We ran r2SCAN-D4//ωB97X-D3(BJ) on the gas-phase addition pathway from CrO2Cl2 + SiH2Cl2 to CrO(SiH2ClO)Cl3 (remark: not checked against measurements; part of the path wasn't followed, so the barrier may be higher) and found that its activation enthalpy at 298 K relative to the separated reactants on the singlet surface is 93.6 kJ mol⁻¹. When H2 adsorbed on fluorinated rutile SnO2(110), with 4.7 terminal F and 4.7 bridging F per nm² (coverage 0.78 per nm², intact) is calculated with r2SCAN+rVV10, the slab deformation energy is 0.00 eV, the deformation energy of the adsorbate is 0.00 eV, the interaction energy of the deformed adsorbate and surface is -0.08 eV, the nonlocal correlation contribution to the adsorption energy (dispersion) is -0.04 eV, the zero-point vibrational energy difference upon adsorption is 0.06 eV and the highest harmonic ν̃ of the adsorbate is 4380 1/cm. When an ordered monolayer of the phosphonic acid C11H25O3P (R-PO(OH)2 → RPO3H* + ½ H2, R = undecyl) on (111) face of bare platinum (4.28 molecules/nm², 2 per cell) is calculated with optB88-vdW on rev-vdW-DF2 geometries (remark: not checked against measurements; noisy by about 0.05 eV), the substrate work function before coating is 6.00 eV. When the hafnium recoil atom in hafnium(IV) oxide (baddeleyite, monoclinic angle β = 99°, a < b < c, 7 O nearest neighbours, 192-atom box at 0 K, PKA ~3° off the line of a bond, moving away from that neighbour, 16° off the direction to a bonded neighbour, 68° from c, path passing 0.6 Å from the O atom 2.1 Å in front, single trajectory with a 61.6 eV PKA) is calculated with r2SCAN molecular dynamics, the PKA kinetic energy at t = 92.54 fs is 3.59 eV, the PKA kinetic energy at t = 139.33 fs is 0.82 eV, the PKA kinetic energy at t = 206.21 fs is 0.61 eV, the PKA kinetic energy at t = 310.59 fs is 0.19 eV, the PKA kinetic energy at t = 464.34 fs is 0.96 eV and the PKA kinetic energy at t = 696.83 fs is 0.33 eV. When a Ga atom (bonded to 4 O and 1 H; to 4 O without the defect; 2.14 Å from the defect) at interstitial H (charge -1; as H on metal; nearest metals Zn at 1.6 Å, Ga at 2.1 Å, Ga at 2.4 Å, Zn at 3.0 Å and Zn at 3.1 Å) in a-GaZnO (Ga:Zn = 1:1) is calculated with LAK on r2SCAN geometries (remark: such values missed their lab check; a learned potential made the glass; usually not the lowest form at this charge), the nuclear quadrupole coupling constant C_Q of ⁷¹Ga is -20.5 MHz. We ran transition-state theory on RPBE//r2SCAN+rVV10 on the reaction Cr(CO)6 → Cr(CO)5* + CO (neutral ligand's displacement) on α-cristobalite SiO2(101) with 4.9 single silanols per nm² (1.63 nm² cell) (remark: not checked against measurements) and found that its lg(r/s⁻¹) per free surface site, gas → TS, 1 Torr, 100 °C is -25.2, its lg(r/s⁻¹) per free surface site, gas → TS, 1 Torr, 200 °C is -19.4, its lg(r/s⁻¹) per free surface site, gas → TS, 1 Torr, 300 °C is -15.6 and its lg(r/s⁻¹) per free surface site, gas → TS, 1 Torr, 400 °C is -12.9. We ran r2SCAN+rVV10 on hydroxylated α-Al2O3(1-102), with 4.1 terminal OH and 4.1 bridging OH per nm², after adsorbing 1.6 HCl per nm² (1.22 nm² cell) (remark: from a provisional projection; the starting surface has a lower form) and found that its mean ICOHP for H-O pairs where the added H binds to 1 O is -8.51 eV and its mean ICOBI per H–O bond, added H with 1 O neighbors is 0.65. We ran HSE06+D3(BJ)//r2SCAN+rVV10 on a supported Pt_2 cluster on 1L PtSe2 (1T polytype) (no chemical reaction with the support) (remark: the same calculation in r2SCAN+rVV10 missed its lab check; rests on an intact structure that is metastable against reacting with the surface) and found that its relative energy of the upright or heaped isomer with respect to the flat-lying isomer is 1.42 eV.